Computed values

Calculations on tetragonal K<sub>2</sub>TeBrCl<sub>5</sub> in I4mm (-1.2% uniaxial deformation along [100]) with r2SCAN yield a strain energy of 0.294 meV per atom and a uniaxial normal stress (compression negative) of -0.260 GPa.

Calculations on tetragonal Fe<sub>2</sub>CoNi in P4/mmm with LDA (VWN) yield a net spin moment of 1.91 μ_B/atom.

With GFN1-xTB (tight binding), we obtain for ZrS in P4/nmm (+1.5% biaxial strain in the (110) plane) an electronic DOS in a window of about ±0.2 eV centered on the Fermi energy of 3.845 states/eV per atom, an average electron speed at the Fermi level of 0.755 10⁵ m/s and a half-trace of the in-plane stress tensor (compression negative) of 1.430 GPa.

With rSCAN, we obtain for tetragonal WMn<sub>2</sub>In in P4/mmm (remark: doubtful) a volume per atom of 15.9 Å³ per atom.

With EAM (force field), we obtain for orthorhombic Ti<sub>5</sub>Cu<sub>6</sub>Al in Immm ((010)-plane biaxial strain: +0.8%) (remark: doubtful: it relaxed to a cell whose proportions differ from the given one's by over 8%) a volume per atom of 14.7 Å³ per atom.

With r2SCAN, we obtain for monoclinic Rb<sub>2</sub>LaYTe<sub>4</sub> in P2/m a volume per atom of 39.5 Å³ per atom.

With MACE-MPA-0 (machine-learned potential), we obtain for hexagonal V<sub>4</sub>C<sub>2</sub>AsSe in P-6m2 a lowest optical-branch frequency at the BZ center (negative for an imaginary mode) of 97.31 cm-1.

Calculations on orthorhombic LaAgO<sub>3</sub> in Ama2 with PBEsol yield a volume per atom of 14.6 Å³ per atom.

Calculations on rhombohedral PbRhF<sub>6</sub> in R-3 with r2SCAN yield a computed band gap of 0.00 eV.

With SevenNet-l3i5 (machine-learned potential), we obtain for tetragonal TiNi<sub>4</sub>S<sub>4</sub> in I-42m (remark: without LO-TO splitting) a maximum zone-center phonon frequency (no LO-TO splitting) of 337 cm-1.

With MACE-MPA-0 (machine-learned potential), we obtain for VFeCoGe in P4mm a Hill shear modulus of 41.20 GPa, a Hill Young's modulus E<sub>H</sub> of 113.3 GPa, an elastic constant C<sub>11</sub> of 156.8 GPa, an elastic constant C<sub>12</sub> of 147.1 GPa, an elastic constant C<sub>13</sub> of 125.3 GPa and an elastic constant C<sub>33</sub> of 270.1 GPa.

Calculations on tetragonal ZnAc<sub>2</sub>O<sub>4</sub> in I4/mmm ((001)-plane biaxial strain: -1%) with AK13 yield a computed band gap of 1.98 eV.